Calculated properties

Task: estimate the PET-OMAD-S (machine-learned potential) result for tetragonal YAg2Pb2 (I4/mmm, no. 139).
Answer: C44 7.19 GPa, Poisson's ratio (Voigt–Reuss–Hill average) 0.428, longitudinal acoustic velocity (polycrystalline average) 2.801 km/s, aggregate shear-wave velocity VS 0.992 km/s and Debye temperature from elastic constants 115.8 K